First-principles data

Within r²SCAN, the (010) facet of yttrium copper oxide (Y2Cu2O5) in C2/m (slab thickness = 7.8 Å) is found to have a specific surface energy of 1.25 J/m².

The (010) facet of yttrium ruthenium germanide (Y3Ru2Ge4) in C2/m (slab thickness = 4.3 Å) was studied in PET-MAD-S 1.6 (machine-learned potential), where its specific surface energy equals 1.53 J/m².

Within MACE-MPA-0 (machine-learned potential), the (11-20) facet of Nb3WCN3 in P3m1 (slab thickness = 5.9 Å) is found to have a specific surface energy of 2.26 J/m².

Within MACE-MPA-0 (machine-learned potential), the (100) surface of Fe2Co5Ge in Pbam (7.3 Å film) is found to have a specific surface energy of 2.22 J/m².

The (010) facet of barium copper chromium telluride (BaCuCrTe3) in P2_1/m (slab thickness = 10.5 Å) was studied in optB88-vdW (remark: doubtful: it includes the strain energy of another functional's geometry), where its specific surface energy equals 0.68 J/m².

The (11-20) facet of lanthanum platinum selenide (La2PtSe) in P6_3/mmc (slab thickness = 10.3 Å) was studied in vdW-DF2 (remark: doubtful: it includes the strain energy of another functional's geometry), where its specific surface energy equals 0.87 J/m².

The (100) facet of Sc5GeS4 in I4/m (slab thickness = 8.2 Å) was studied in optB86b-vdW (remark: doubtful: it includes the strain energy of another functional's geometry), where its specific surface energy equals 1.14 J/m².

The (110) facet of BaAs2Te2Se6 in P-1 (slab thickness = 13.0 Å) was studied in r²SCAN+SOC (remark: doubtful: it includes the strain energy of another functional's geometry), where its specific surface energy equals 0.15 J/m².

Within r²SCAN+SOC, the (100) facet of intermetallic Pt2ZnGa2 in P4/mbm (slab thickness = 10.4 Å) (remark: doubtful: it includes the strain energy of another functional's geometry) is found to have a specific surface energy of 1.56 J/m².

The (100) facet of niobium sulfide (Nb2S) in C2/m (slab thickness = 20.4 Å) was studied in SG4 (remark: doubtful: it includes the strain energy of another functional's geometry), where its specific surface energy equals 1.18 J/m².

Within HSE06, the (010) facet of intermetallic Ir5Pt in Cmmm (slab thickness = 11.6 Å) (remark: doubtful: it includes the strain energy of another functional's geometry) is found to have a specific surface energy of 3.63 J/m².

Within PBEsol, the (100) facet of strontium zirconium titanium oxide (Sr2ZrTiO6) in I4/m (slab thickness = 8.4 Å) is found to have a specific surface energy of 1.14 J/m².

The (100) surface of Rb2TiCl4Br2 in I4/mmm (14.3 Å film) was studied in HISS (remark: doubtful: it includes the strain energy of another functional's geometry), where its specific surface energy equals 0.08 J/m².

The (100) surface of RhAs in Pnma (11.2 Å film) was studied in PBEsol, where its specific surface energy equals 1.78 J/m².

Within LDA, the (110) facet of intermetallic LaSc5Zn4 in P4/mmm (slab thickness = 9.4 Å) (remark: doubtful: it includes the strain energy of another functional's geometry) is found to have a specific surface energy of 1.36 J/m².

Within r²SCAN, the (001) facet of intermetallic IrPt in I4_1/amd (slab thickness = 11.6 Å) is found to have a specific surface energy of 2.61 J/m².